Computed values

With LDA, we obtain for Zr3TiO8 [I-42m] an enthalpy of mixing ΔH_mix from the P42/nmc end members ZrO₂ and TiO₂ of -19.22 meV atom⁻¹.